First-principles data

Compound & System & Functional & Remark & Energy of the transition state less that on the clean surface, both relative to the gas [eV] \\
\hline
the reaction Rh(EtCp)(chd)* → Rh(cyclo[C(CHCH3)CHCHCHCH])(chd)* + H* on Rh(211) precovered with 1.1 (EtCp) per nm² & 1.78 nm² cell, chd: 1,3-cyclohexadiene & rev-vdW-DF2 & this method missed its lab check on clean surfaces' barriers; DFT didn't follow the whole path; it binds differently on the clean surface & 0.32 \\